HCOOH adsorbed on the Ir(211) surface precovered with 12.8 × 10^14 F atoms/cm², supercell area of 1.09 nm² / optB88-vdW//rev-vdW-DF2 (remark: the same calculation in rev-vdW-DF2 missed its lab check on clean surfaces) / E_ads (negative if bound) -1.18 eV / adsorption energy relative to that on the clean surface (positive = destabilized) -0.06 eV
TiAl3 (space group No. 139), D022 structure, shear on the (001) plane in the [110] direction, remaining stresses relaxed to zero / r2SCAN (remark: past the first instability in r2SCAN) / shortest interatomic distance d(Ti–Al) at the highest stress for pairs that were neighbours before straining 2.7 Å / d_max(Ti–Al) at peak stress over pairs that are neighbors at zero strain 3.20 Å / shortest Al–Al bond length at peak stress among bonds present in the unstrained crystal 2.65 Å / largest separation of initially neighboring aluminum atoms at the highest stress reached 3.18 Å
In-Zn-O in the amorphous phase (In:Zn at. ratio 2:1), H atom (of a hydroxyl; nearest O at 0.994 and 1.71 Å; its O has In at 2.11 Å (which has 5 O), In at 2.28 Å (6 O)) at interstitial H (charge +1; as a hydroxyl; nearest metals Zn at 2.5 Å, In at 2.6 Å, In at 2.6 Å, Zn at 2.7 Å and In at 2.8 Å) / r2SCAN (remark: such values missed their lab check, which had only other elements; a learned potential made the glass) / ²H quadrupole coupling constant C_Q 0.205 MHz / ηQ 0.06
single Mn atom adsorbed on monolayer 1T-ZrS2 / r2SCAN+rVV10 (remark: this method missed its lab check on barriers; may depend on the cell and k-mesh) / hopping barrier along the easiest diffusion direction 0.667 eV